First-principles data

α-Al2O3 (R-3c, No. 167), Ga_Al–Hf_Al pair, charge 0, spin 1/2, about C3 symmetry, nucleus: O with 4 Al at 1.86 to 1.99 Å, 4.95 Å from the atom with the most spin, mean of 3 alike / r2SCAN on HSE06 geometries (remark: this charge is never the stable one; in a test radical the isotropic part was over 25% off the all-electron value) / ¹⁷O A_iso -4.18 MHz / anisotropic ¹⁷O hyperfine coupling constant b (A∥ = a + 2b) -0.73 MHz
Ga2O3 in the amorphous state, O atom (bonded to 3 Ga; 2.93 Å from the defect) at interstitial H (charge -1; as a hydroxyl; nearest metals Ga at 2.4 Å, Ga at 2.5 Å, Ga at 2.8 Å, Ga at 3.0 Å and Ga at 3.0 Å) / r²SCAN (remark: not checked against measurements; a learned potential made the glass; metals trap two of the electrons; includes a lasting rearrangement of the glass; without the cell's charged background, about 0.2 eV higher per unit of positive charge; with the core hole its sign may differ) / O 1s BE shift (initial state only) vs. mean O BE of the defect-free film 0.01 eV / O 1s binding energy shift without final-state effects, relative to the same atom in the absence of the defect 0.07 eV